DFT (r2SCAN) gives rhombohedral GaMg2NbO6 [R3] an electronic dielectric permittivity εel (r2SCAN meta-GGA) of 3.95.
DFT (r2SCAN) gives orthorhombic B3CaO7Sc [Cmm2] an electronic dielectric permittivity εel (r2SCAN meta-GGA) of 3.46.
DFT (r2SCAN) gives monoclinic GeS4Tl2 [P21/c] an electronic dielectric permittivity εel (r2SCAN meta-GGA) of 6.61.
DFT (r2SCAN) gives monoclinic Al2O9Ti3 [C2/c] an electronic dielectric permittivity εel (r2SCAN meta-GGA) of 5.36.
DFT (r2SCAN) predicts that delta-gallium selenide has an electronic dielectric permittivity εel (r2SCAN meta-GGA) of 6.82. As measured, GaSe (phase not stated) has an electronic permittivity of 7 (single crystal, optical dielectric constant).
DFT (r2SCAN) predicts that orthorhombic BaTi4O9 (barium tetratitanate) [Pmmn] has an electronic dielectric permittivity εel (r2SCAN meta-GGA) of 5.21.
DFT (r2SCAN) predicts that rhombohedral Be4Se5Zn [R3m] has an electronic dielectric permittivity εel (r2SCAN meta-GGA) of 5.73.
DFT (r2SCAN) predicts that BaTe2O4F2·H2O [C2/c] has an electronic dielectric permittivity εel (r2SCAN meta-GGA) of 3.14.
DFT (r2SCAN) gives orthorhombic As3LiSi2 [Cmc21] an electronic dielectric permittivity εel (r2SCAN meta-GGA) of 9.89.
DFT (r2SCAN) predicts that hexagonal ZnTe (zinc telluride) [P6422] has an electronic dielectric permittivity εel (r2SCAN meta-GGA) of 10.86. When ZnTe (zincblende, F-43m) is measured, the electronic permittivity is 7.3.
DFT (r2SCAN) gives rutile tin dioxide [P42/mnm] an electronic dielectric permittivity εel (r2SCAN meta-GGA) of 4.12. Experimentally, it has an electronic permittivity of 3.92 (rutile, low temperature).
DFT (r2SCAN) predicts that rhombohedral AlGaSe3 [R3m] has an electronic dielectric permittivity εel (r2SCAN meta-GGA) of 6.98.
DFT (r2SCAN) gives trigonal Br9MgRb3Ti [P3m1] an electronic dielectric permittivity εel (r2SCAN meta-GGA) of 3.59.
DFT (r2SCAN) predicts that rhombohedral BaNaO6TaTi [R3m] has an electronic dielectric permittivity εel (r2SCAN meta-GGA) of 5.17.
DFT (r2SCAN) gives MgC2 [P42/mnm] an electronic dielectric permittivity εel (r2SCAN meta-GGA) of 3.91.
DFT (r2SCAN) gives BaMgTaN3 [Cmcm] an electronic dielectric permittivity εel (r2SCAN meta-GGA) of 6.45.